Simulation summary

According to HSE06, a neutral interstitial boron atom in MgPd<sub>14</sub>In in P4/mmm, no. 123 (32-atom supercell, elemental reference states) (remark: doubtful: it includes the strain energy of another functional's geometry) has a ΔE<sub>f</sub> of -0.99 eV.
At the AM05 level, In substituting for Ga (site 4 of 5) in Ga5AlNP5 in Pm (1 in 10) (remark: doubtful: it includes the strain energy of another functional's geometry) shows an energy of substitution of 0.61 eV.
According to PBEsol+SOC, a FrKCl<sub>2</sub>(11-20) slab in R-3m, no. 166 (4.7 Å thick film) has a surface energy γ of 0.17 J/m^2.
According to PBEsol, a neutral aluminum-on-iron antisite defect in BaFe<sub>2</sub>Al<sub>9</sub> in P6/mmm, no. 191 (24-site supercell) has a N(E) within ~0.4 eV of E<sub>F</sub> of 0.337 states/eV per atom.
According to BLYP, a zirconium substitutional on strontium (site 1 of 2) in Sr<sub>2</sub>IrZn in R3m, no. 160 (1 in every 14 substituted) has a N(E) within ~0.4 eV of E<sub>F</sub> of 0.583 states/eV per atom.
According to PBEsol, a BeZnS<sub>2</sub>(110) slab in I-42d, no. 122 (7.2 Å thick film) has a conduction band minimum below the vacuum level of 3.25 eV.
According to SG4, LaYP<sub>2</sub> in R-3m, no. 166 has a N(E) within ~0.4 eV of E<sub>F</sub> of 0.147 states/eV per atom.
At the HSE06 level, a MgHfZrZn(110) slab in P4mm, no. 99 (8.7 Å thick film) shows a N(E) within ~0.2 eV of E<sub>F</sub> of 0.625 states/eV per atom.